Simulation summary

- orthorhombic CaSr8BaSi4Se8 in Pmn2_1, neutral Se vacancy defect: DFT-r2SCAN net moment change per monovacancy (ΔM_vac) 0.00 μ_B
- orthorhombic BiY3O7 in Cmcm, neutral O vacancy defect: DFT-HSE06 net moment change per monovacancy (ΔM_vac) 0.00 μ_B
- triclinic HfTeO5 in P-1, neutral O vacancy defect: DFT-r2SCAN net moment change per monovacancy (ΔM_vac) 0.00 μ_B
- ErY2CuO6 in C2/m, neutral O vacancy: DFT-r2SCAN (remark: 4f moments left out) net moment change per monovacancy (ΔM_vac) 0.00 μ_B